DFT results

Crystal, Space group, System, Theory, Result
ordered Sr₀.₅Ca₀.₅O, "R3̄m, no. 166", superlattice period 1 + 1, r2SCAN, mass per unit volume 4.264 g/cm^3; mean nearest-neighbour (NN) spacing 2.473 Å; unit cell dimension a 3.526 Å; unit-cell edge length c 17.33 Å; average distance from Sr to its 6 nearest neighbors 2.545 Å; average distance from Ca to its 6 nearest neighbors 2.449 Å
cubic CdKF₃, "Pm3̄m, no. 221", -, PBEsol, mass per unit volume 4.088 g/cm^3; mean nearest-neighbour (NN) spacing 2.378 Å; unit cell dimension a 4.392 Å; average distance from Cd to its 6 nearest neighbors 2.196 Å
MgNbFe2, Fm-3m, -, PBEsol, mass per unit volume 7.203 g/cm^3; mean nearest-neighbour (NN) spacing 2.578 Å; unit cell dimension a 5.954 Å; average distance from Fe to its 8 nearest neighbors 2.578 Å
Nb₂ZrN, "P4/nmm, no. 129", -, r2SCAN, mass per unit volume 7.851 g/cm^3; mean nearest-neighbour (NN) spacing 2.317 Å; unit cell dimension a 3.316 Å; unit-cell edge length c 11.20 Å; average distance from Zr to its 5 nearest neighbors 2.317 Å
Nb4FeCu, P4/nbm, 1 + 1 superlattice, r2SCAN, mass per unit volume 8.636 g/cm^3; mean nearest-neighbour (NN) spacing 2.577 Å; unit cell dimension a 6.159 Å; unit-cell edge length c 4.977 Å; average distance from Fe to its 10 nearest neighbors 2.595 Å; average distance from Cu to its 10 nearest neighbors 2.611 Å
Mg₂SrBaP₂H₂, "P3m1, no. 156", superlattice period 1 + 1, HSE06, mass per unit volume 3.502 g/cm^3; mean nearest-neighbour (NN) spacing 2.245 Å; unit cell dimension a 4.353 Å; unit-cell edge length c 9.755 Å; average distance from Ba to its 3 nearest neighbors 2.552 Å; average distance from Sr to its 3 nearest neighbors 2.529 Å
TaHfTe₂Se₂, "Cm, no. 8", -, r2SCAN+rVV10, "mass per unit volume 8.200 g/cm^3; mean nearest-neighbour (NN) spacing 2.683 Å; unit cell dimension a 14.59 Å; unit-cell edge length b 3.706 Å; unit-cell edge length c 6.444 Å; ∠(a, c) of the conventional cell 116.1 degrees"
Ru₄CoMnSb₂, "P4/mmm, no. 123", superlattice period 1 + 1, PBEsol, mass per unit volume 10.94 g/cm^3; mean nearest-neighbour (NN) spacing 2.654 Å; unit cell dimension a 4.286 Å; unit-cell edge length c 6.296 Å; average distance from Mn to its 8 nearest neighbors 2.669 Å; average distance from Co to its 8 nearest neighbors 2.649 Å
ordered RhAl₀.₅In₀.₅, "R3̄m, no. 166", superlattice period 4 + 4, r2SCAN, mass per unit volume 9.653 g/cm^3; mean nearest-neighbour (NN) spacing 2.580 Å; unit cell dimension a 4.372 Å; unit-cell edge length c 43.35 Å; average distance from In to its 8 nearest neighbors 2.750 Å; average distance from Al to its 8 nearest neighbors 2.629 Å
Cd₄S₂SeTe, "I4̄, no. 82", -, HSE06, mass per unit volume 5.227 g/cm^3; mean nearest-neighbour (NN) spacing 2.606 Å; unit cell dimension a 6.122 Å; unit-cell edge length c 12.21 Å; average distance from Cd to its 4 nearest neighbors 2.652 Å
GaAu₃Ca, "I4mm, no. 107", -, PBEsol, mass per unit volume 11.38 g/cm^3; mean nearest-neighbour (NN) spacing 2.634 Å; unit cell dimension a 4.192 Å; unit-cell edge length c 11.64 Å; average distance from Ca to its 18 nearest neighbors 3.487 Å
AuLaO₂, "P6₃/mmc, no. 194", -, r2SCAN, mass per unit volume 7.889 g/cm^3; mean nearest-neighbour (NN) spacing 2.114 Å; unit cell dimension a 3.875 Å; unit-cell edge length c 11.91 Å; average distance from La to its 6 nearest neighbors 2.439 Å